{"compound": "monoclinic ZrO2", "space_group": "P21/c", "system": "Sr on Zr's site next to a vacancy of O, charge -1, spin 1/2, on the O site with 3 Zr at a mean 2.09 Å, about C1 symmetry, nucleus: O with 4 Zr at 2.10 to 2.28 Å, 5.54 Å from the atom with the most spin", "method": "HSE06", "¹⁷O isotropic hyperfine coupling constant [MHz]": -7.93, "anisotropic part b of the ¹⁷O hyperfine interaction (A∥ = a_iso + 2b) [MHz]": -1.48, "¹⁷O quadrupole coupling constant [MHz]": -0.76, "asymmetry parameter η": 0.79, "N↑ − N↓ in the atom's Voronoi cell [electrons]": 0.010, "site-projected net spin of s character (PAW sphere) [electrons]": 0.001}
{"compound": "monoclinic hafnium oxide", "system": "(W_Hf–La_Hf) defect complex, charge 0, spin 1/2, about C1 symmetry, nucleus: O with 3 Hf at 2.09 to 2.39 Å, 1 W at 2.17 Å and 1 O at 2.32 Å, 2.17 Å from the atom with the most spin", "method": "HSE06", "¹⁷O isotropic hyperfine coupling constant [MHz]": -0.14, "anisotropic part b of the ¹⁷O hyperfine interaction (A∥ = a_iso + 2b) [MHz]": -3.24, "N↑ − N↓ in the atom's Voronoi cell [electrons]": 0.024, "spin-up minus spin-down p occupation in the atom's PAW sphere [electrons]": 0.004}
{"compound": "HfZrO4 (HZO)", "space_group": "Pc, #7", "system": "(Y_Zr–N_O) defect complex, polar orthorhombic phase, Hf and Zr in alternate (001) planes, charge +3, spin 1/2, on the O site with 1 Hf and 2 Zr at a mean 2.11 Å, about C1 symmetry, nucleus: O with 1 N at 1.35 Å, 1 Zr at 2.24 Å, 1 Hf at 2.30 Å and 1 Y at 2.45 Å, 1.35 Å from the atom with the most spin", "method": "DD-PBE0 on HSE06 geometries", "¹⁷O isotropic hyperfine coupling constant [MHz]": -15.4, "anisotropic part b of the ¹⁷O hyperfine interaction (A∥ = a_iso + 2b) [MHz]": -24.4, "¹⁷O quadrupole coupling constant [MHz]": -12.2, "N↑ − N↓ in the atom's Voronoi cell [electrons]": 0.131}
{"compound": "theta-Al2O3", "space_group": "C2/m", "system": "vacancy of O next to a vacancy of O, charge +1, spin 1/2, on the O site with 3 Al at a mean 1.83 Å and the O site with 3 Al at a mean 1.79 Å, about C1 symmetry, nucleus: O with 3 Al at 1.76 to 1.88 Å, 1.78 Å from the atom with the most spin", "method": "DD-PBE0 on HSE06 geometries", "remark": "this charge is never the stable one", "¹⁷O isotropic hyperfine coupling constant [MHz]": -12.9, "anisotropic part b of the ¹⁷O hyperfine interaction (A∥ = a_iso + 2b) [MHz]": -4.21, "¹⁷O quadrupole coupling constant [MHz]": 4.18, "N↑ − N↓ in the atom's Voronoi cell [electrons]": 0.028}
{"compound": "beta-gallium oxide", "space_group": "C2/m, #12", "system": "C_O defect, charge -1, spin 1/2, on the O site with 3 Ga at a mean 1.87 Å, about Cs symmetry, nucleus: O with 3 Ga at 1.84 to 1.95 Å, 2.77 Å from the atom with the most spin", "method": "HSE06", "¹⁷O isotropic hyperfine coupling constant [MHz]": -31.0, "anisotropic part b of the ¹⁷O hyperfine interaction (A∥ = a_iso + 2b) [MHz]": -6.78, "¹⁷O quadrupole coupling constant [MHz]": 6.58, "asymmetry parameter η": 0.06, "N↑ − N↓ in the atom's Voronoi cell [electrons]": 0.047, "site-projected net spin of s character (PAW sphere) [electrons]": 0.004}
{"compound": "alpha-quartz silica", "system": "(Li_i–Mg_Si) defect complex, charge 0, spin 1/2, about C1 symmetry, nucleus: O with 1 Si at 1.67 Å and 1 Mg at 1.99 Å, with the most spin", "method": "r2SCAN on HSE06 geometries", "remark": "in a test radical the isotropic part was over 25% off the all-electron value", "¹⁷O isotropic hyperfine coupling constant [MHz]": -84.5, "anisotropic part b of the ¹⁷O hyperfine interaction (A∥ = a_iso + 2b) [MHz]": -115}
{"compound": "ZnO (zinc oxide)", "system": "(S_O–Cu_Zn) defect complex, charge 0, spin 1/2, about Cs symmetry, nucleus: O with 4 Zn at 1.96 to 1.98 Å, 5.33 Å from the atom with the most spin, mean of 2 alike", "method": "DD-PBE0 on HSE06 geometries", "¹⁷O isotropic hyperfine coupling constant [MHz]": -2.83, "anisotropic part b of the ¹⁷O hyperfine interaction (A∥ = a_iso + 2b) [MHz]": -0.73, "¹⁷O quadrupole coupling constant [MHz]": 0.73, "N↑ − N↓ in the atom's Voronoi cell [electrons]": 0.004}